Simulation summary

At the DFT (LDA) level, NiW₂ (space group Fm3̄m, cubic) shows a formation energy of 0.81 eV per atom.